DFT results

PBEsol run on cubic SrAlF6 [Fm-3m] finished: lowest optical phonon at the zone centre (negative if imaginary) = 34.22 cm⁻¹
PBEsol run on orthorhombic GeSi5 [Imm2], uniaxial strain ε = +2% along [001] finished: longest distance from Ge to its first shell of neighbours = 2.408 Å, mean transverse strain = -0.539 %
HSE06 run on monoclinic SrTiF5 [C2/c], at 6 GPa finished: largest spin moment on one atom = 0.752 μB
PET-OMat-S+D3(BJ) (machine-learned potential) run on cubic TiRuTe [F-43m] finished: mean lattice thermal conductivity at 300 K = 28.11 W/(m K), mean lattice thermal conductivity at 300 K with a single isotope of each element = 30.31 W/(m K)
PET-OMat-S (machine-learned potential) run on trigonal SrPtWO6 [P312] (remark: without LO-TO splitting) finished: top optical phonon = 735 cm⁻¹
r²SCAN run on orthorhombic Cu2O3 [Fdd2] finished: density = 5.934 g/cm³, mean distance to the nearest neighbour = 1.813 Å, lattice constant a = 9.577 Å, lattice constant b = 11.88 Å, mean distance from the Cu site to its 4 nearest neighbours = 1.846 Å
HSE06 run on Ta2Co [I4/mcm], -1% biaxial strain in the (110) plane finished: energy relative to the unstrained cell = 2.358 meV/atom, mean in-plane stress, positive in tension = -2.634 GPa
WC run on rhombohedral Ti2Au2C [R-3m] finished: calculated band gap = 0.00 eV
HSE06 run on tetragonal ordered GeAs0.25P0.75 [I4mm], at 9 GPa finished: calculated band gap = 0.00 eV
r²SCAN+rVV10 run on monoclinic FrGaS2 [C2/c] finished: volume = 31.3 Å³ per atom
r²SCAN run on cubic CaIn2O4 [Fd-3m] finished: mean electron mass = 0.32 electron masses
HSE06 run on rhombohedral CsNa2LaCl6 [R3] finished: calculated band gap = 6.53 eV